First-principles data

DFT (r2SCAN) gives rhombohedral FrBiCl6 in R-3, rhombohedral a low-frequency dielectric constant of 6.1. DFT (r2SCAN) predicts that tetragonal AlP in P42/mnm, tetragonal ((100) biaxial strain, ε = -3%) has a low-frequency dielectric constant of 9.5. Experiment gives unstrained AlP (zincblende, F-43m) a static permittivity of 9.8 (298 K). r2SCAN+D4 gives trigonal BaHOBr in P3m1, trigonal a low-frequency dielectric constant of 9.1. DFT (r2SCAN) gives orthorhombic BaSnF4 in Amm2, orthorhombic a low-frequency dielectric constant of 9.5. DFT (r2SCAN) predicts that rhombohedral KAgF6 in R-3m, rhombohedral (under an applied pressure of 1.5 GPa) has a low-frequency dielectric constant of 4.8. DFT (r2SCAN) gives rhombohedral CdSiF6 in R-3, rhombohedral (at the lattice parameters of HgSiF6) a low-frequency dielectric constant of 5.3. r2SCAN+D3(BJ) gives orthorhombic Ca2CO4 in Pnma, orthorhombic a low-frequency dielectric constant of 8.9. DFT (PBEsol) gives tetragonal Sr2In2O5 in I-42m, tetragonal a low-frequency dielectric constant of 11.7.